Simulation summary

When the Si$_{In}$-V$_{In}$ complex in CuAu-type In$_{0.5}$Ga$_{0.5}$As (In and Ga in alternate (001) planes (the real alloy is mostly random), charge -1, Cs symmetry, local vibrational mode: the 2nd highest of 3) is calculated with PBEsol at r2SCAN's lattice, the harmonic wavenumber for a supercell of 64 lattice sites with single-k-point sampling is 326 1/cm. When the band of the umbrella of CH3 bonded to Si (3 modes per cell) at the reacting site after the step O-H* + SiMe3(NMe2) → O-SiMe3* + HNMe2 on silicon (111) surface terminated with one OH group per outermost atom (1.2 nm² supercell) is calculated with GGA-PBEsol (remark: an idealized termination; the product may have lower forms), the harmonic vibrational frequency (intensity-weighted average) is 1204 1/cm. We ran rev-vdW-DF2 on the band of the bend of OH bonded to Si (the lower in wavenumber of 2 such; 3 modes per cell) on α-quartz SiO$_2$(0001) covered with geminal silanols at a density of 9.7 nm⁻² (1.4 nm² supercell) (remark: such values missed their lab check in r2SCAN+rVV10) and found that its harmonic vibrational frequency (intensity-weighted average) is 997 1/cm. When the band of the C-O stretch of CO bonded to Ni (one mode per cell) at the reacting site after the step Ni(CO)4 → Ni(CO)3* + CO* on clean Rh(111) (1.0 nm² supercell) is calculated with GGA-PBEsol (remark: such values missed their lab check in r2SCAN+rVV10; the product may have lower forms), the harmonic vibrational frequency is 2106 1/cm.